DFT results

Crystal & Symmetry & Case & Functional & Density of states within about 0.4 eV of the Fermi level [states/eV per atom] \\
\hline
Ga12Al6O2N13As3 & Cm & close pair & PBEsol & 0.116 \\
ZnRh₄Ge₂ & P4/mmm & - & HSEsol & 0.277 \\
CuIr₂La₂ & C2/m & - & r2SCAN & 0.566 \\
IrO2 & Pa-3 & - & HSE06 & 0.531 \\